DFT results

1. NaCu4Se3S (P3m1): PET-OMat-S (machine-learned potential) E_form -0.3 eV atom⁻¹
2. CaThI6 (C2/m), sheet, 1 layer: HISS+SOC ionisation energy 7.3 eV
3. CoAl4 (I4/mmm), point defect C_i^{0}, supercell of 25 atoms, under cobalt-rich conditions: r2SCAN formation energy 0.9 eV
4. HfRhP (P31m): v2-sregTM average DOS within approximately ±0.4 eV of the Fermi level 0.468 states/eV per atom
5. Bi2Sb2S3Se3 (Pmc21), freestanding sheet, number of layers: 1: r2SCAN+D3(BJ) mh* (harmonic average over directions) 1.046 m₀
6. AgAu7Sn8Sb8 (P1): PBEsol mean atomic volume 25 Å³/atom
7. V2Ru3 (I4/mmm), point defect v_V^{0}, supercell of 25 atoms, under vanadium-rich conditions: optB88-vdW (remark: doubtful: it includes the strain energy of another functional's geometry) formation energy 1.5 eV
8. Mg3Y3AgZn2 (P-62m), (10-10) facet, 12.9 Å thick: r2SCAN surface energy σ 1.3 J m-2